Calculated properties

r²SCAN50 predicts that a neutral Y-on-Sc antisite in YScO2 in R-3m (28-atom cell) has a calculated widest DOS gap near the Fermi level E$_{F}$ of 0.341 eV and a calculated energy separation between the highest filled and lowest empty states of 0.341 eV. PBE0 gives ordered GaP$_{0.125}$As$_{0.5}$Sb$_{0.375}$ in Cm, monoclinic a calculated widest DOS gap near the Fermi level E$_{F}$ of 1.349 eV and a calculated energy separation between the highest filled and lowest empty states of 1.349 eV. DD-r²SCANH predicts that NaAlPH in P6$_{3}$mc, hexagonal has a calculated widest DOS gap near the Fermi level E$_{F}$ of 3.784 eV and a calculated energy separation between the highest filled and lowest empty states of 3.784 eV. r²SCAN+rVV10 predicts that Co substituting for Fe in LiNbFeSn in F-43m (1 in 8) (remark: doubtful) has a calculated widest DOS gap near the Fermi level E$_{F}$ of 0.291 eV and a calculated energy separation between the highest filled and lowest empty states of 0.000 eV.